crystal & space group & case & method & remark & IP [eV] \\
\hline
BaBF5 & Pmn21 & (1 0 0) surface, 12.4 Å film & sX-LDA & doubtful: the run may have ended in a false, metastable or unconverged electronic or spin state & 10.65 \\
ordered Ge0.5Si0.5O2 & P-421m & (0 0 1) surface, 5.6 Å film & GGA-PBEsol & - & 8.03 \\
In5P4Sb & Cm & (010) surface, 6.4 Å film & r²SCAN & - & 5.26 \\
Cu2Cs2SSe & Amm2 & (0 1 0) surface, 10.7 Å film & r²SCAN & - & 2.09 \\
Mo2S2SeTe & Pm & sheet, 2 layers & HSE06+D3(BJ) & doubtful & 4.81 \\
VLiSi2O6 & C2/c & (0 0 1) surface, 9.9 Å film & HSE & - & 6.83 \\
In8Te2Se3S3 & - & nanosheet & vdW-DF2 & doubtful & 5.74 \\
InGaAl2P4 & I-42m & (100) surface, 13.9 Å film & HSE12 & - & 5.97 \\
AlCsH2 & Cmcm & (1 0 0) surface, 5.9 Å film & r²SCAN & - & 1.74 \\
In3YLa2Te6 & C2/m & (0 1 0) surface, 20.0 Å film & BEEF-vdW & - & 3.91 \\
Mo2FeKO8 & P-3m1 & (10-10) surface, 14.8 Å film & r2SCAN+rVV10 & - & 5.90 \\
RbNa2H3 & Immm & (100) surface, 7.6 Å film & r²SCAN & - & 4.17 \\
SnCs2Cl6 & P-3m1 & (10-10) surface, 12.5 Å film & LDA & - & 6.31 \\
AlInSe3 & R3m & nanosheet, 1 layer & rVV10 & doubtful & 6.24 \\
Li6NCl3 & P-3m1 & (11-20) surface, 3.6 Å film & TASK & - & 2.82 \\
GaAl4P3As2 & Cm & (0 1 0) surface, 7.8 Å film & TASK & - & 5.89 \\
Cd2Zn2Se3Te & R3m & (11-20) surface, 4.2 Å film & HISS+SOC & - & 6.45 \\
PtSe2 & - & nanosheet & r²SCAN & - & 5.96 \\
Bi2Sb2S3Te3 & P2/m & sheet, 3 layers & TASK & - & 5.00 \\
GaSe & - & S substituting for Se in a sheet, 1 in 18 & r²SCAN & - & 6.07 \\
Hf3S2Se3Te & Cm & sheet, 1 layer & rVV10 & - & 5.21 \\
ordered Ge0.75Si0.25 & I-42d & (1 1 0) surface, 15.9 Å film, hydrogen-capped & HSE & - & 4.65 \\
Th2S2SeH2 & - & sheet & rMS-RPBEl & - & 7.16 \\
PbFCl-type GdOCl & - & (1 0 0) surface, 7.8 Å film & HSE03 & - & 6.67 \\